{"compound": "LiTiNO", "space_group": "Pmmn", "method": "MGGAC", "calculated largest gap near EF [eV]": 1.671, "calculated HOMO-LUMO energy gap ΔEHL [eV]": 1.671}
{"compound": "tetragonal CuRh9Ti2", "space_group": "P4/mmm", "method": "r2SCAN", "cell length a [angstrom]": 3.802, "lattice parameter c [angstrom]": 11.40}
{"compound": "thortveitite-type Ge2In2O7", "system": "substitutional iridium impurity at the indium site (Ir_In), 1 of 6 replaced", "method": "r2SCAN", "cell length a [angstrom]": 6.670, "unit-cell parameter b [angstrom]": 8.784, "lattice parameter c [angstrom]": 4.897, "average bond length at the dopant site (6 nearest neighbors) [angstrom]": 2.063, "atomic volume change ΔΩ/Ω0 [%]": -1.727}
{"compound": "rhombohedral HfS2", "space_group": "R-3m", "system": "2D sheet, 3-layer stack", "method": "r2SCAN+D3(BJ)", "cleaving energy [J/m²]": 0.33}
{"compound": "monoclinic TaW2", "space_group": "C2/m", "method": "OFR2", "remark": "doubtful: it includes the strain energy of another functional's geometry", "ΔEf [eV per atom]": -0.09}
{"compound": "monoclinic Au4In4SeTe7", "space_group": "Cm", "method": "LAK", "calculated bandgap energy [eV]": 1.47}
{"compound": "Ba4Mg3Cd", "space_group": "Im-3m", "method": "PBEsol", "ΔEf [eV per atom]": -0.12}
{"compound": "monoclinic C5Ta2WZr2", "space_group": "C2/m", "system": "substitutional hafnium impurity at the zirconium site (Hf_Zr), 1 of 6 replaced", "method": "PBEsol", "energy of substitution [eV]": -0.09}